First-principles data

compound; symmetry; case; theory; remark; result
orthorhombic Ca₂OF₂; Cmmm, #65; under an applied pressure of 1.5 GPa; DFT-r2SCAN; -; "unit-cell edge length a 3.562 Å; unit cell dimension b 13.05 Å; c lattice constant 3.010 Å; mass per unit volume 3.184 g/cc; average nearest-neighbor distance ⟨d_NN⟩ 2.295 Å; d_min(Ca–first shell) 2.200 Å"
ZrNiGe2Si2; C2; -; DFT-PBEsol; -; average volume per atom 15.4 Å³ per atom
Na4Pd3AuPb4; C222; -; DFT-r2SCAN; doubtful: it includes the strain energy of another functional's geometry; formation energy from the elements -0.33 eV/atom
orthorhombic NiCu₂Al; Cmmm, #65; -; EAM (force field); doubtful: it relaxed to a cell whose proportions differ from the given one's by over 8%; "Hill shear modulus 23.53 GPa; Young's modulus (Voigt–Reuss–Hill average) 63.89 GPa; Poisson's ratio (Voigt–Reuss–Hill average) 0.358; aggregate compressional wave velocity V_P 3.926 km/s; speed of sound (shear waves, polycrystal) 1.847 km/s; θ_D from elastic constants 264.5 K"